| compound | space group | case | functional | remark | result |
|---|---|---|---|---|---|
| the gas-phase reaction PMe2(CF3) → PMe2 + CF3 | - | - | ωB97M(2)//PBE0-D3(BJ) | - | bond dissociation energy at 298 K (as an enthalpy) 324.8 kJ mol⁻¹ |
| TaN | P-6m2 | WC-type structure, in tension along [2-1-10], other stresses relaxed | DFT (PBEsol) | the same calculation in r2SCAN missed its lab check | ideal tensile strength (first maximum of the true stress) 64.9 GPa |
| clean m-ZrO$_{2}$(-111) | - | C atom (in C9H24HfN3; bonded to 2 H, N and C; one of 3 alike) of the adsorbed product of the step Hf(NEtMe)4 → Hf(NEtMe)3* + NEtMe*, θ = 0.75 nm⁻² | r²SCAN on r²SCAN+rVV10 geometries | the product may have lower forms | Bader charge on C in the ground state 0.40 e; QTAIM charge of C in the presence of the core hole, including the hole's charge -0.73 e; Bader electrons gained by the adsorbate upon core-hole creation (overestimates the charge transfer) 0.17; highest minus lowest initial-state C 1s core-level shift (CLS) among like atoms 0.20 eV |
| an isolated pair of neutral He and Mo atoms | - | lowest electronic state found, relative to the separate atoms | scalar-relativistic PBE0 | not checked against measurements | energy relative to the separated atoms at R = 2.2 Å 0.392 eV; energy relative to the separated atoms at R = 2.4 Å 0.250 eV; energy relative to the separated atoms at R = 2.6 Å 0.160 eV; energy relative to the separated atoms at R = 2.8 Å 0.101 eV; energy relative to the separated atoms at R = 3 Å 0.063 eV |
| [TaCl(OH)$_{4}$(H$_{2}$O)] = [TaOCl(OH)$_{3}$(H$_{2}$O)]⁻ + H⁺ in aqueous solution | - | - | PBE0-D3(BJ)/SMD//B3LYP-D4 with no outer waters and a literature proton hydration energy | the same calculation in ωB97M-V/SMD missed its lab check; the method's mean absolute error on like measurements is 4.1 log units | dissociation constant (pKa, 25 °C) 5.7 |
| single Ru adatom on freestanding graphene with one C vacancy, lattice expanded 2% in both in-plane directions | - | adatom at its binding site | r²SCAN+rVV10 | - | atoms-in-molecules (AIM) charge on Ru 0.64 e; Hirshfeld moment on Ru 0.00 Bohr magnetons; M$_{tot}$ 0 Bohr magnetons; nearest-neighbor Ru–C distance 1.87 Å |
| InGaZnO$_{4}$ (space group R3m) doped with 3.1×10²¹ cm⁻³ Sb on 25% of the In sites | - | Ga and Zn occupying separate layers, ordered neutral dopants, lattice vectors from the r2SCAN-relaxed undoped crystal | r2SCAN meta-GGA | not checked against measurements | average relative change in lattice parameter for an unconstrained cell 0.619 %; strain along the c axis if the cell were allowed to relax 0.099 %; strain normal to the c axis if the cell were allowed to relax 0.879 %; solute lattice expansion coefficient (linear strain per solute number density) 2.02 Å³; calculated shift in band-gap energy when only the dopants' lattice strain is included -0.058 eV |
| the aqueous cleavage of the Ge-Ge bond of GeH2(GeH3)-GeH3 (a cluster model of germanium) by H3PO4 | - | 3 further explicit waters, etchant at 1 mol/L, direct path with no adduct | LC-ωPBE-D3(BJ)/SMD//B3LYP-D4 | this method missed its lab check; ωB97M-V's barriers for Ge and SiGe are far above those from measured etch rates | ΔG‡(25 °C, largest rise from reactants or any earlier minimum) 180.6 kJ mol⁻¹; log10 of the reaction rate per bond in 1/s from the Eyring equation at 25 °C with 1 M etchant -18.9 |